Simulation summary

DFT (PBEsol) run on GaAl3N3P [Amm2, No. 38] (remark: without LO-TO splitting) finished: maximum zone-center phonon frequency (no LO-TO splitting) = 595 cm^-1
SevenNet-0 (machine-learned potential) run on BeCdGe2As4 [I-4, No. 82] (remark: without LO-TO splitting) finished: maximum zone-center phonon frequency (no LO-TO splitting) = 410 cm^-1
HSE06 hybrid DFT run on cadmium zinc oxide (Cd3ZnO4) [P-43m, No. 215], (110) in-plane biaxial strain of +1% (remark: without LO-TO splitting) finished: maximum zone-center phonon frequency (no LO-TO splitting) = 504 cm^-1
MACE-MPA-0 (machine-learned potential) run on strontium lanthanum iron oxide (Sr2LaFeO6) [Fm-3m, No. 225] (remark: not the ground state; without LO-TO splitting) finished: maximum zone-center phonon frequency (no LO-TO splitting) = 606 cm^-1
r²SCAN+D3(BJ) run on stannic chloride (SnCl4) [P-43m, No. 215] (remark: without LO-TO splitting) finished: maximum zone-center phonon frequency (no LO-TO splitting) = 380 cm^-1
DFT-LDA run on zirconium tin oxide (ZrSn2O6) [P-31m, No. 162], keeping the ZrGe2O6 lattice (remark: without LO-TO splitting) finished: maximum zone-center phonon frequency (no LO-TO splitting) = 881 cm^-1
HSE12s run on Ir-Cu-Al compound IrCu2Al [F-43m, No. 216] (remark: without LO-TO splitting) finished: maximum zone-center phonon frequency (no LO-TO splitting) = 304 cm^-1
SevenNet-l3i5 (machine-learned potential) run on ZnAlB4 [Immm] (remark: without LO-TO splitting) finished: maximum zone-center phonon frequency (no LO-TO splitting) = 881 cm^-1
PET-MAD-S 1.6 (machine-learned potential) run on Sc4GaN5 [R-3m] (remark: without LO-TO splitting) finished: maximum zone-center phonon frequency (no LO-TO splitting) = 693 cm^-1
DFT (PBEsol) run on Ba2SrAs2O8 [R-3m, No. 166] (remark: without LO-TO splitting) finished: maximum zone-center phonon frequency (no LO-TO splitting) = 847 cm^-1
DFT-LDA run on MnSeF [P3m1, No. 156] (remark: without LO-TO splitting) finished: maximum zone-center phonon frequency (no LO-TO splitting) = 320 cm^-1
DFT (PBEsol) run on antifluorite Rb2Te [Fm-3m] (remark: without LO-TO splitting) finished: maximum zone-center phonon frequency (no LO-TO splitting) = 83 cm^-1